At the a search for surface states (r2SCAN) level, Cu2HgGeTeS3 (Cm) (remark: a learned potential puts a cut that couldn't be used 0.06 J/m² lower; a narrow gap among heavy atoms, without spin-orbit coupling) shows a theoretical reach of empty surface states into the gap of 0.00 eV, a theoretical reach of filled surface states into the gap of 0.03 eV and a theoretical part of the gap that surface states fill of 0.03 eV.
At the r2SCAN meta-GGA level, Ti4GaPb2C2 (P63/mmc) shows a formation energy of -0.60 eV/atom.
At the r2SCAN meta-GGA level, the (112) surface plane of TaAl<sub>2</sub>Si (tantalum aluminum silicide) (I4/mmm) shows a surface energy of 0.99 J/m2.
According to r2SCAN+rVV10, F<sub>16</sub>O<sub>16</sub>P<sub>8</sub>ReTl<sub>7</sub> (C2/m) has a bulk modulus of 23 GPa.
According to r2SCAN meta-GGA, Fe<sub>2</sub>NiSi (iron nickel silicide) (F-43m) has a shear modulus of 94 GPa and a Young's modulus of 246 GPa.
At the HSE06's gap, shifted by Allen-Heine-Cardona theory (r2SCAN) and a learned potential's expansion (of a structure that only it relaxed) level, chalcopyrite CuAlS2 (I-42d) shows a band gap at 300 K, with r2SCAN's phonons of 3.02 eV.
At the the study of doping limits (r2SCAN+rVV10, against HSE06's band edges) level, CaClGeS (P-3m1) shows a p-type doping limit above the valence-band top of -0.34 eV and a n-type doping limit below the conduction-band bottom of -0.91 eV.
At the r2SCAN meta-GGA level, the (20-21) surface plane of TaNb<sub>3</sub>N<sub>4</sub> (tantalum niobium nitride) (P-6) shows a surface energy of 2.48 J/m2.